{"formula": "Pd4SrBa2Sb3", "sg": "P-4m2, no. 115", "xc": "r2SCAN+rVV10", "real part ε1 of the complex permittivity for 633 nm light": 1.6, "imaginary relative permittivity (2nk) at 633 nm": 9.8}
{"formula": "SnZnRh2", "sg": "P4/mmm, no. 123", "xc": "r2SCAN meta-GGA", "real part ε1 of the complex permittivity for 633 nm light": 0.24, "imaginary relative permittivity (2nk) at 633 nm": 16}
{"formula": "FeZnF5", "sg": "P2_1/c, no. 14", "xc": "HSE06 hybrid DFT", "calculated min. direct gap [eV]": 4.87}
{"formula": "Ni2UGe2", "sg": "I4/mmm, no. 139", "xc": "r2SCAN meta-GGA", "worst-axis resistivity scaling figure of merit ρ0 × λ [×10⁻¹⁶ Ω m²]": 30.5}